Simulation summary

r²SCAN+rVV10 shifted to the HSE06 gap predicts that C$_{18}$H$_{14}$N$_4$ (No. 2) has a refractive index at 589 nm (at 45° from a) of 1.54, a refractive index at 589 nm (at 45° from c) of 1.88 and a refractive index at 589 nm (at 43° from b) of 2.41.

r²SCAN gives Rb$_2$UNpN$_4$ (rubidium uranium neptunium nitride) (No. 10) a site moments (U) of 0.55 μB and a site moments (Np) of 2.29 μB.

r²SCAN gives Fe2Ni5Pt4 (C2/m) a states at the Fermi level of 0.83 per eV per atom.

r²SCAN gives the Ta-V-Mo compound Ta$_2$VMo (No. 123) a reflectance (450 nm) of 50 %, a reflectance (550 nm) of 51 %, a reflectance (633 nm) of 53 % and a reflectance (650 nm) of 54 %.

r²SCAN gives the Ca-Rh-Sn compound CaRh$_4$Sn$_6$ (No. 121) a mean interband ε2 from 800 to 2500 nm of 15.

r²SCAN+rVV10 predicts that Ta4OTe9I4 (C2/c) has an electrons per atom (filled shells, Ta 5d) of 3.7, a band centre from the valence band top (filled shells, Ta 5d) of -2.89 eV, an electrons per atom (filled shells, O 2p) of 4.7, a band centre from the valence band top (filled shells, O 2p) of -8.12 eV, an electrons per atom (filled shells, Te 5s) of 1.9 and a band centre from the valence band top (filled shells, Te 5s) of -11.47 eV.

r²SCAN predicts that the Ti-Pd-Au compound TiPd$_4$Au (No. 67) has an interband ε2 (0.5 eV) of 68, an interband ε2 (0.75 eV) of 59, an interband ε2 (1 eV) of 43, an interband ε2 (1.25 eV) of 41, an interband ε2 (1.5 eV) of 41 and an interband ε2 (2 eV) of 38.

r²SCAN gives RhPd$_3$Ge$_4$ (rhodium palladium germanide) (No. 6) an energy of formation of -0.47 eV/atom.